Simulation summary

formula	space group	theory	result
tetragonal Pb<sub>4</sub>Zr<sub>3</sub>TiO<sub>12</sub> (PZT 75/25)	I4mm	r2SCAN	shortest Ti–O bond length 1.75 Å; shortest Zr–O bond length 1.97 Å; shortest Pb–O bond length 2.48 Å
monoclinic Ca<sub>3</sub>YV<sub>4</sub>O<sub>12</sub>	Pm	r2SCAN	shortest V–O bond length 1.86 Å; shortest Y–O bond length 2.26 Å; shortest Ca–O bond length 2.30 Å